ScRh4Ga3 (space group Pmmm), neutral Ga vacancy (next to 6 Ga and 8 Rh), 32-atom cell, from the pure elements by HSE (remark: doubtful: it includes the strain energy of another functional's geometry) => defect formation enthalpy ΔHf 1.9 eV
CoRhSrO6 (space group P312, trigonal), neutral Rh self-interstitial, vs. pure elements, 27 atoms/cell by optB88-vdW (remark: doubtful: it includes the strain energy of another functional's geometry) => defect formation enthalpy ΔHf -2.0 eV
Zn2Cd2STe3 (space group Pm, monoclinic), neutral antisite Te on the S sublattice, vs. pure elements, 32 atoms/cell by r²SCAN => defect formation enthalpy ΔHf 0.7 eV
Al8CoTi3 (space group P2/m, monoclinic), neutral Al vacancy (site 3 of 5), vs. pure elements, 24 atoms/cell by GGA-PBEsol => defect formation enthalpy ΔHf 2.0 eV
GaIn3Se2S2 (space group P3m1, trigonal), neutral In vacancy (site 5 of 6), vs. pure elements, 48 atoms/cell by r2SCAN+D3(BJ) => defect formation enthalpy ΔHf 3.7 eV
MgZn7S7Te (space group P1), neutral Zn vacancy (site 6 of 7), 32-atom cell, from the pure elements by DFT-LDA (remark: doubtful: it includes the strain energy of another functional's geometry) => defect formation enthalpy ΔHf 3.8 eV
CdZn3STe3 (space group Pm), neutral Te vacancy (site 2 of 3), 32-atom cell, from the pure elements by r2SCAN+D3(BJ) => defect formation enthalpy ΔHf 3.5 eV
PbN3Cl (space group P21/m, monoclinic), neutral N vacancy (site 3 of 3), vs. pure elements, 40 atoms/cell by DFT-LDA (remark: doubtful: it includes the strain energy of another functional's geometry) => defect formation enthalpy ΔHf 0.9 eV
Pd3Pt5 (space group P4/mmm, tetragonal), neutral Pt vacancy (site 2 of 3), supercell size: 32 atoms, chemical potential limit: Pt-rich by r2SCAN+SOC (remark: doubtful: it includes the strain energy of another functional's geometry) => defect formation enthalpy ΔHf 0.8 eV
Au5Ba2Ge3 (space group P-4m2, tetragonal), neutral Au vacancy (site 2 of 4), vs. pure elements, 30 atoms/cell by BEEF-vdW (remark: doubtful: it includes the strain energy of another functional's geometry) => defect formation enthalpy ΔHf 0.4 eV
Pb7S4Se3 (space group C2/m, monoclinic), neutral S vacancy (site 2 of 2), vs. pure elements, 42 atoms/cell by DFT-LDA => defect formation enthalpy ΔHf 2.4 eV
CuPt5P (space group P4/mmm, tetragonal), neutral interstitial N, vs. pure elements, 28 atoms/cell by HSE (remark: doubtful: it includes the strain energy of another functional's geometry) => defect formation enthalpy ΔHf 2.2 eV
HgZn7S4Te4 (space group P3m1), neutral Zn vacancy (site 4 of 7), 48-atom cell, from the pure elements by r²SCAN => defect formation enthalpy ΔHf 1.8 eV
RhCsSe2 (space group R3m, rhombohedral), neutral Se vacancy (site 1 of 2), vs. pure elements, 28 atoms/cell by HSE (remark: doubtful: it includes the strain energy of another functional's geometry) => defect formation enthalpy ΔHf 3.0 eV
SrS2 (space group C2/c, monoclinic), neutral S vacancy, supercell size: 24 atoms, chemical potential limit: Sr-rich by GGA-PBEsol => defect formation enthalpy ΔHf -1.4 eV
Al3PdRh2Hf3 (space group P31m, trigonal), neutral antisite Rh on the Al sublattice, vs. pure elements, 27 atoms/cell by HSE (remark: doubtful: it includes the strain energy of another functional's geometry) => defect formation enthalpy ΔHf 0.5 eV
Al7Ag5 (space group Pm, monoclinic), neutral Al vacancy (site 1 of 5), supercell size: 24 atoms, chemical potential limit: Al-rich by optB88-vdW (remark: doubtful: it includes the strain energy of another functional's geometry) => defect formation enthalpy ΔHf 0.3 eV
β-FeSO4, neutral interstitial H, vs. pure elements, 48 atoms/cell by HSE (remark: doubtful: it includes the strain energy of another functional's geometry) => defect formation enthalpy ΔHf 3.0 eV
AlGa5Co6 (space group Cmmm, orthorhombic), neutral Co vacancy (next to 1 Al and 7 Ga), vs. pure elements, 36 atoms/cell by GGA-PBEsol => defect formation enthalpy ΔHf 0.4 eV
VCr2Mn (space group F-43m), neutral Mn vacancy, 32-atom cell, from the pure elements by MS-B86bl (remark: doubtful: it includes the strain energy of another functional's geometry) => defect formation enthalpy ΔHf 3.7 eV
In5CoHf (space group P4/mmm, tetragonal), neutral In vacancy (11-fold site), vs. pure elements, 28 atoms/cell by HSE (remark: doubtful: it includes the strain energy of another functional's geometry) => defect formation enthalpy ΔHf 0.5 eV
SbVO4 (space group I41md, tetragonal), neutral Sb vacancy, vs. pure elements, 24 atoms/cell by r²SCAN (remark: doubtful) => defect formation enthalpy ΔHf 4.0 eV
Ga6NP2As3 (space group C2, monoclinic), neutral antisite Ga on the As sublattice (site 1 of 3), vs. pure elements, 36 atoms/cell by GAM (remark: doubtful: it includes the strain energy of another functional's geometry) => defect formation enthalpy ΔHf 2.2 eV
In3P2Sb (space group P3m1, trigonal), neutral P self-interstitial, vs. pure elements, 48 atoms/cell by r²SCAN => defect formation enthalpy ΔHf 2.7 eV